First-principles data

the reaction cyclo[C(CHCH)CCHCHCHCH]* + O* → cyclo[C(CHCH)CCCHCHCH]* + OH* on Mo(321) | rev-vdW-DF2 (remark: this method missed its lab check) | E_act vs. separately adsorbed reactants: 1.05 eV
reaction Ru(C6H6)(chd)* + O* → Ru(C6H6)* + cyclo[CH(O)CH2CH2CHCHCH]* on Ru(0001) precovered with 7.5 O per nm², 1.59 nm² cell, chd: 1,3-cyclohexadiene | r2SCAN+rVV10//rev-vdW-DF2 (remark: the same calculation in rev-vdW-DF2 missed its lab check on clean surfaces' barriers; only an estimate, as no saddle converged) | E_act vs. separately adsorbed reactants: 4.70 eV